Simulation summary

CaAgGe2 (No. 11)
functional: r²SCAN
average DOS within approximately ±0.2 eV of the Fermi level: 0.240 states/eV per atom

TiTe2 (No. 186), isolated sheet, 1 layer
functional: vdW-DF-cx
average DOS within approximately ±0.2 eV of the Fermi level: 0.487 states/eV per atom

W2MoSi5C8 (No. 160), germanium atom occupying a carbon lattice site (GeC) (site 1 of 8), 12.5% Ge
functional: OFR2
average DOS within approximately ±0.4 eV of the Fermi level: 0.396 states/eV per atom

CaPdMnGe2 (I-4m2)
functional: GGA-PBEsol
remark: without LO-TO splitting
highest phonon wavenumber at q = 0 (without LO–TO splitting): 241 1/cm